Computed values

Calculations on the Al-decorated Σ9 (221)[11̄0] symmetric tilt grain boundary in bcc Mo (replacing Mo, 3.36 solute atoms per nm²) with r²SCAN + Landauer transport (remark: this method missed its lab check on pure metals' clean boundaries; may not be converged) yield a Δγ_GB (specific resistance change from the clean GB) of 0.238 fΩ m², an ASR (area-specific resistance) of 1.13 fΩ m², an average reflection probability R of 57.5 % and a G/A (Landauer) of 0.5084 ×10¹⁵ S/m². Calculations on C at the Σ3 (112)[1-10] symmetric tilt grain boundary in fcc Cu (interstitial, 6.39 solute atoms per nm²) with r²SCAN + Landauer transport (remark: this method missed its lab check on pure metals' clean boundaries; the solute changed the boundary's structure; may not be converged) yield a Δγ_GB (specific resistance change from the clean GB) of 0.474 fΩ m², an ASR (area-specific resistance) of 0.579 fΩ m², an average reflection probability R of 39.5 % and a G/A (Landauer) of 0.6820 ×10¹⁵ S/m². Calculations on interstitial O at the asymmetric 70° grain boundary (10 -6 -4 1)/(8 -6 -2 -9) in hcp Ru (site ranked 3 of 137 from the most stable by a learned potential, 0.99 solute atoms per nm²) with PBEsol + Landauer transport (remark: the same calculation in r2SCAN missed its lab check on pure metals' clean boundaries) yield a Δγ_GB (specific resistance change from the clean GB) of 0.007 fΩ m², an ASR (area-specific resistance) of 0.770 fΩ m², a R̄ (incident from (10 6̄ 4̄ 1) grain) of 51.8 %, a R̄ (incident from (8 6̄ 2̄ 9̄) grain) of 57.7 % and a G/A (Landauer) of 0.7109 ×10¹⁵ S/m².